{"compound": "InAgTeSe (010)", "space_group": "Cc", "system": "outermost layer Ag, subsurface InTeSe", "method": "r2SCAN+rVV10", "isotropic surface stress f (tensile positive) [N/m]": 0.5}
{"compound": "SnAu3P7 (010)", "space_group": "P21/m", "system": "outermost layer half a layer of AuSnP, subsurface Au", "method": "DFT (r2SCAN)", "isotropic surface stress f (tensile positive) [N/m]": 0.2}
{"compound": "PdNi3Si4 (001)", "space_group": "P21/m", "system": "outermost layer Si, subsurface Ni", "method": "DFT (r2SCAN)", "isotropic surface stress f (tensile positive) [N/m]": 0.6}
{"compound": "Ba3Ti2O7", "space_group": "Fmm2", "system": "(010) surface, ending in BaO over TiO2", "method": "DFT (r2SCAN)", "isotropic surface stress f (tensile positive) [N/m]": 1.3}
{"compound": "NiSc (110)", "space_group": "Pm-3m", "system": "outermost layer NiSc, subsurface NiSc", "method": "DFT (r2SCAN)", "isotropic surface stress f (tensile positive) [N/m]": 1.7}
{"compound": "Hf2Ti2N3", "space_group": "C2/m", "system": "(31-1) surface, ending in Ti over Hf2N3", "method": "DFT (r2SCAN)", "isotropic surface stress f (tensile positive) [N/m]": 3.5}
{"compound": "AlTi3N (010)", "space_group": "Cmcm", "system": "outermost layer half a layer of Al, subsurface 2 Ti", "method": "DFT (r2SCAN)", "isotropic surface stress f (tensile positive) [N/m]": 3.2}
{"compound": "fluorite-type Ga2Pt (100)", "system": "outermost layer half a layer of Ga, subsurface Pt", "method": "DFT (r2SCAN)", "isotropic surface stress f (tensile positive) [N/m]": 0.3}
{"compound": "cubic antiperovskite SnSr3O (100)", "system": "outermost layer half a layer of Sr2O, subsurface SrSn", "method": "r2SCAN+rVV10", "isotropic surface stress f (tensile positive) [N/m]": 0.7}
{"compound": "BaSi2O2N2 (110)", "space_group": "Pbcn", "system": "outermost layer SiN, subsurface O", "method": "DFT (r2SCAN)", "isotropic surface stress f (tensile positive) [N/m]": -0.4}
{"compound": "SrPtAuSn2", "space_group": "P4/nmm", "system": "(100) surface, ending in SrPtAuSn2 over SrPtAuSn2", "method": "DFT (r2SCAN)", "isotropic surface stress f (tensile positive) [N/m]": 1.8}
{"compound": "Pt2B", "space_group": "Pnnm", "system": "(110) surface, ending in Pt over Pt and 2 B", "method": "DFT (r2SCAN)", "isotropic surface stress f (tensile positive) [N/m]": 2.6}